DFT results

| Compound | Space group | Case | Theory | Remark | Result |
|---|---|---|---|---|---|
| surface reaction Al(CH3CH(CH2)CH3)3F(ads) → Al(CH3CH(CH2)CH3)2F(ads) + CH3CH(CH2)CH3(ads) on IrAl(110) with mixed Al/Ir termination | - | - | harmonic transition-state theory on r2SCAN+rVV10//rev-vdW-DF2 | the same calculation in rev-vdW-DF2 missed its lab check on barriers; a bond is so stretched that an adsorbate may be little more than its pieces; the path may not begin at the reactant's pose; DFT didn't follow the whole path | log10 of the forward rate coefficient in s⁻¹ at 200 °C 6.3; log10 of the forward rate coefficient in s⁻¹ at 300 °C 7.3; log10 of the forward rate coefficient in s⁻¹ at 400 °C 8.1; log10 of the reverse rate constant in s⁻¹ at 300 °C, per site at unit coverages -4.7 |
| α-cristobalite SiO2(101) slab bearing 4.9 single silanols (≡Si-OH) per square nanometer of surface | - | band of the antisymmetric C-H stretch of CH3 bonded to Si (6 modes per cell) at the reacting site before the step O-SiMe3* + AlMe2(OiPr) → O-AlMe(OiPr)* + SiMe4 (earlier: SiMe3(NMe2) binds at O-H and loses NMe2 as HNMe2), simulation cell of 1.6 nm² | DFT-PBEsol | such values missed their lab check in r2SCAN+rVV10 | intensity-weighted mean harmonic frequency 3036 cm⁻¹ |
| α-aluminum oxide | R-3c, no. 167 | vacancy–carbon complex (VO–CO), μ_tot(q = +2) = 0 μB, μ_tot(q = +1) = 1 μB, q = +1 in a metastable atomic configuration | hybrid DFT (HSE06) | it has rearranged away from the named sites | ΔQ (+2/+1) 3.15 amu^½ Å; maximum displacement of any atom between the q = +2 and q = +1 geometries 0.58 Å |
| aqueous conversion of [Fe(CH2N5)(OH)(H2O)4] (octahedral, quintet, ligand bound by 1 ring N) to [Fe(CH2N5)(OH)(H2O)2] (tetrahedral, quintet, ligand bound by 1 ring N) | - | balanced by liquid water; ligand, in any protonation state: 5-aminotetrazolate | r2SCAN-D4/SMD//B3LYP-D4 with no outer waters | not checked against measurements | change in standard Gibbs free energy at 25 °C 1.4 kJ mol⁻¹ |